* Hg1 In1 Pd10 Se2 [I4/mmm], +2% biaxial strain parallel to (001): PBEsol cell volume per atom 16.4 Å³ per atom
* Se6 Ta1 Ti1 Zr1 [P3m1]: HSE06 (remark: doubtful: it includes the strain energy of another functional's geometry) E_f -1.21 eV per atom